Computed values

RhMnSb6 [C2/m] by r2SCAN+rVV10 → volume 25.6 Å^3/atom
AuSrBaP [F-43m] by r2SCAN+rVV10 → volume 28.1 Å^3/atom
RhMnHf2 [P4/mmm] by r2SCAN → volume 16.4 Å^3/atom
Mg4HfAg5 [P4/mmm] by r2SCAN → volume 18.3 Å^3/atom
Be2SrF6 [C2/c] by r2SCAN → volume 11.4 Å^3/atom
Bi-2201 (CuBi2Sr2O6) [Cccm] by r2SCAN+rVV10 → volume 15.6 Å^3/atom
Al2Au2CaBa [P-3m1] by r2SCAN → volume 25.3 Å^3/atom
Fe2Pr5O12 [C2/m] by r2SCAN+U → volume 14.5 Å^3/atom
ZnAg2Ba4 [I4/mmm] by r2SCAN → volume 38.6 Å^3/atom
Tl2(SH)Br [P21/m] by r2SCAN+rVV10 → volume 25.9 Å^3/atom
Zn2Cu15Ba2 [R-3m] by r2SCAN → volume 15.0 Å^3/atom
Ce2CI2 [R-3m] by r2SCAN+rVV10 → volume 29.4 Å^3/atom